{"compound": "tetragonal LaSbS", "space_group": "P4/nmm", "method": "r2SCAN+rVV10", "interband ε2 (3 eV)": 6.4, "interband ε2 (5 eV)": 11}